Simulation summary

bare Co(0001) surface, surface Co atom (bonded to 9 Co, and to Si and I of the adsorbate; 0.1 Å above the adsorbate-free surface's top heavy atom; one of 2 alike) beside reacted SiI4 (split into Si (on Co) and 4 × I (on Co)), coverage = 1.19/nm2 by r2SCAN ΔSCF on r2SCAN+rVV10 geometries (remark: its lab check passed, but had no case like this; its calibration, in a metal, may not carry over; other products may be lower; about the mean of a spin-split line) -> Co 2p3/2 core-level binding energy relative to EF (calibrated against one experimental peak) 778.30 eV
0.25 ML O(fcc)/Ir(111)-(2×2), Co atom (bonded to 7 C, and to Ir of the surface) of intact adsorbed CoCp(CO)2, coverage = 0.98/nm2 by RPBE ΔSCF on r2SCAN+rVV10 geometries (remark: its lab check passed, but had no case like this; its calibration, in a metal, may not carry over; at best metastable, as a reacted form is lower; a bond of the surface opens; less sure for a transition metal in a compound) -> Co 2p3/2 core-level binding energy relative to EF (calibrated against one experimental peak) 778.98 eV